Simulation summary

Crystal & Symmetry & Method & Modulus of rigidity (G) [GPa] & Young's modulus [GPa] & experiment \\
\hline
orthorhombic copper germanate & - & r2SCAN+U+rVV10 & 35 & 89 & - \\
S1 Se1 Zr1 & P3m1 & r2SCAN+rVV10 & 24 & 60 & - \\
cesium mercury indium selenide CsHgInSe3 & C2/c & r²SCAN & 10 & 27 & - \\
K2HgCd3Te5 & P-1 & r²SCAN & 7 & 18 & - \\
Ti7Pd9Sb9 & P-4n2 & r²SCAN & 39 & 105 & - \\
B1 Be1 C1 Hf1 & P-3m1 & r²SCAN & 214 & 492 & - \\
Na8CaPd & Cmcm & r²SCAN & 5 & 13 & - \\
calcium hafnium sulfide CaHf3S6 & R-3 & r2SCAN+rVV10 & 35 & 87 & - \\
C1 N1 Ta1 Ti1 & P4/mmm & r²SCAN & 216 & 528 & - \\
lithium orthoniobate & Pmn21 & r²SCAN & 31 & 79 & - \\
LiMnAu6 & Fm-3m & r²SCAN & 21 & 60 & - \\
Ge11S14 & Amm2 & r2SCAN+D4 & 15 & 38 & - \\
copper vanadium oxide Cu5V2O8 & P-4 & r2SCAN+U & 19 & 52 & - \\
lithium bismuth selenide LiBiSe2 & P-3m1 & r2SCAN+rVV10 & 23 & 58 & - \\
silver iridium oxide AgIr3O8 & C2/m & r²SCAN & 91 & 242 & - \\
niobium technetium hydride Nb4Tc4H & P4/mmm & r²SCAN & 113 & 294 & - \\
Br2 Cd2 I2 Te3 & P-3m1 & r2SCAN+D4 & 10 & 24 & - \\
zirconium selenide ZrSe & P63/mmc & r²SCAN & 64 & 163 & - \\
potassium zinc molybdenum oxide K2ZnMo2O8 & P-4 & r2SCAN+rVV10 & 9 & 25 & - \\
titanium tantalum germanide TiTa4Ge3 & I4/mcm & r²SCAN & 124 & 309 & - \\
dry ice (carbon dioxide) & - & r2SCAN+rVV10 & 6 & 16 & Young's modulus 13.12 GPa (solid, 80 K) \\
La3Ga5HfO14 & P321 & r²SCAN & 49 & 131 & - \\
CaMg4PdCd & Cmcm & r²SCAN & 20.2 & 53 & - \\
Nb-Re-Ru compound Nb2ReRu & Fm-3m & r²SCAN & 107 & 282 & - \\
LiCu3 & Pm-3m & r²SCAN & 38 & 102 & - \\
rubidium potassium bismuth oxide RbKBi2O6 & P4/mmm & r²SCAN & 80 & 191 & - \\
As1 Ba2 In4 P3 & P3m1 & r2SCAN+rVV10 & 34 & 83 & - \\
cobalt osmium arsenide CoOs2As6 & P-1 & r²SCAN & 121 & 292 & - \\
Cs1 Ge8 H1 & P21/m & r²SCAN & 35 & 85 & - \\
strontium iron oxide Sr4Fe4O11 & Cmmm & r2SCAN+U & 83 & 210 & - \\
Os3Ge4As3 & Im-3m & r2SCAN+rVV10 & 121 & 297 & - \\
Lu3BiMo2O12 & P2/c & r2SCAN+U & 75 & 195 & - \\